{"formula": "Cu (copper)", "sg": "Fm-3m", "case": "Al_Cu–S_Cu defect pair, 3.72 Å pair in a 108-site cell, parent sites 3.57 Å apart, 4 host atoms common to both first shells", "xc": "r2SCAN meta-GGA", "shortest S-Cu distance [Å]": 2.50, "displacement of S off the lattice site [Å]": 0.11}